Calculated properties

Within DFT-r2SCAN, As3 Ga7 N2 P2 (#160) (+1.5% biaxial strain in the (0001) plane) is found to have a strain-induced change in total energy of 4.943 meV per atom and a mean biaxial stress (tension positive) of 2.749 GPa.
mercuric selenide (#154) (-2.25% uniaxial strain along [1-100], other dimensions held) was studied in DFT-PBEsol, where its strain-induced change in total energy equals 2.018 meV per atom and its σ_uniaxial (tensile > 0) equals -1.183 GPa.
Within SevenNet-0 (machine-learned potential), K1 O4 Ta1 Tl2 (#8) (-1.5% biaxial strain in the (001) plane, other dimensions held) is found to have a strain-induced change in total energy of 1.751 meV per atom and a mean biaxial stress (tension positive) of -0.880 GPa.
strontium metasilicate (#221) (+1.5% uniaxial strain along [110]) was studied in rigid-ion Morse (force field), where its strain-induced change in total energy equals 1.553 meV per atom and its σ_uniaxial (tensile > 0) equals 3.134 GPa.
In4N3As (P3m1) (-1.2% uniaxial strain along [0001]) was studied in DFT-PBEsol, where its strain-induced change in total energy equals 1.175 meV per atom and its σ_uniaxial (tensile > 0) equals -1.713 GPa.
Be1 S2 Zn1 (#115) (+3% biaxial strain in the (001) plane) was studied in PET-OMat-S (machine-learned potential), where its strain-induced change in total energy equals 10.93 meV per atom and its mean biaxial stress (tension positive) equals 3.293 GPa.
silicon disulfide (#33) (+1.5% biaxial strain in the (001) plane, other dimensions held) was studied in DFT-r2SCAN, where its strain-induced change in total energy equals 2.232 meV per atom and its mean biaxial stress (tension positive) equals 1.025 GPa.
Sr4Ti3O10 (I4/mmm) (-0.8% biaxial strain in the (110) plane) was studied in rigid-ion Morse (force field), where its strain-induced change in total energy equals 1.607 meV per atom and its mean biaxial stress (tension positive) equals -2.544 GPa.
Within DFT-PBEsol, Al4 N3 P1 (#215) (+0.75% biaxial strain in the (001) plane) is found to have a strain-induced change in total energy of 0.837 meV per atom and a mean biaxial stress (tension positive) of 1.527 GPa.
CuAlSTe (Cc) (+1% biaxial strain in the (001) plane) was studied in DFT-PBEsol, where its strain-induced change in total energy equals 1.045 meV per atom and its mean biaxial stress (tension positive) equals 0.755 GPa.
Within EAM (force field), gamma′-trinickel aluminide (#221) (+3.6% biaxial strain in the (110) plane, other dimensions held) is found to have a strain-induced change in total energy of 37.89 meV per atom and a mean biaxial stress (tension positive) of 14.01 GPa.
Within EAM (force field), Cu8 Ni1 Pt1 (#83) (+0.8% biaxial strain in the (001) plane) is found to have a strain-induced change in total energy of 0.643 meV per atom and a mean biaxial stress (tension positive) of 1.080 GPa.
K3AlP2 (Ibam) (+0.8% biaxial strain in the (001) plane) was studied in PET-MAD-S 1.6 (machine-learned potential), where its strain-induced change in total energy equals 0.557 meV per atom and its mean biaxial stress (tension positive) equals 0.365 GPa.
Within DFT-r2SCAN, In5Al2P4As3 (R3m) (+1.6% biaxial strain in the (0001) plane) is found to have a strain-induced change in total energy of 5.723 meV per atom and a mean biaxial stress (tension positive) of 2.215 GPa.
Al2 As2 In1 N1 (#44) (-2.25% biaxial strain in the (100) plane) was studied in BLYP, where its strain-induced change in total energy equals 10.91 meV per atom and its mean biaxial stress (tension positive) equals -3.747 GPa.
Within PET-OMAD-S+D3(BJ) (machine-learned potential), indium monosulfide (#166) (-3% biaxial strain in the (0001) plane, other dimensions held) is found to have a strain-induced change in total energy of 16.63 meV per atom and a mean biaxial stress (tension positive) of -3.926 GPa.
Within SCAN+rVV10, ordered GaP0.75As0.25 (#156) (+1% biaxial strain in the (11-20) plane, other dimensions held) is found to have a strain-induced change in total energy of 3.329 meV per atom and a mean biaxial stress (tension positive) of 2.045 GPa.
ordered Cd0.25Hg0.25Zn0.5S (#111) (+5.4% shear strain between [110] and [001]) was studied in Stillinger-Weber (force field), where its strain-induced change in total energy equals 5.836 meV per atom and its shear stress τ equals 1.657 GPa.
Within N12, Ag2 Ba2 S2 Se1 (#12) (+3% biaxial strain in the (001) plane) is found to have a strain-induced change in total energy of 11.51 meV per atom and a mean biaxial stress (tension positive) of 2.237 GPa.
Within r2SCAN+D3(BJ), Hf2SnS2Se4 (P3m1) (+3% biaxial strain in the (0001) plane, other dimensions held) is found to have a strain-induced change in total energy of 20.39 meV per atom and a mean biaxial stress (tension positive) of 4.158 GPa.
zinc-blende aluminum nitride (+1.5% biaxial strain in the (001) plane) was studied in DFT-r2SCAN, where its strain-induced change in total energy equals 3.985 meV per atom and its mean biaxial stress (tension positive) equals 4.229 GPa.
half-Heusler lithium zinc arsenide (#216) (-1% uniaxial strain along [110]) was studied in WC, where its strain-induced change in total energy equals 0.652 meV per atom and its σ_uniaxial (tensile > 0) equals -1.098 GPa.
Al2 Ca1 Te4 (#125) (+1% biaxial strain in the (001) plane) was studied in DFT-r2SCAN, where its strain-induced change in total energy equals 1.110 meV per atom and its mean biaxial stress (tension positive) equals 0.543 GPa.
ordered Cd0.4Zn0.6S0.4Se0.6 (#160) (-2% biaxial strain in the (11-20) plane) was studied in Stillinger-Weber (force field), where its strain-induced change in total energy equals 7.695 meV per atom and its mean biaxial stress (tension positive) equals -2.663 GPa.